First-principles data

compound & system & theory & remark & stable charge state q for any E$_F$ in the a-InGa$_3$Zn$_2$O$_8$ gap [e] \\
\hline
O vacancy with added H near the amorphous HfO$_2$/amorphous InGa$_3$Zn$_2$O$_8$ interface & 0.7 Å into the a-InGa$_3$Zn$_2$O$_8$ from interface 2 & HSE06 hybrid DFT & one site in one model; shallow levels aren't counted; the passivant doesn't stay bonded at the defect; a nearby site is lower; a lower state of another sort isn't counted; includes a wider rearrangement of the stack; its depth differs with its charge & 3 \\
Al on Ga's site near the interface of amorphous Al2O3 on amorphous InGa3Zn2O8 & 0.3 Å into the amorphous InGa3Zn2O8 from interface 1, at a site bonded to 4 O & HISS & one site in one model; shallow levels aren't counted & 0.00 \\